formula & system & theory & remark & trap energy E_T − E_V for the +2/+1 transition, with respect to the a-InGaZn4O7 valence band [eV] \\
\hline
nitrogen substituting for oxygen together with added hydrogen near the amorphous Al2O3/amorphous InGaZn4O7 interface & 6.4 Å into the a-InGaZn4O7 from interface 1 & TASK & one site in one model; a metastable level in HSE06; the glass itself may hold the carrier; includes a wider rearrangement of the stack; the same calculation in HSE06 missed its lab check & 0.60 \\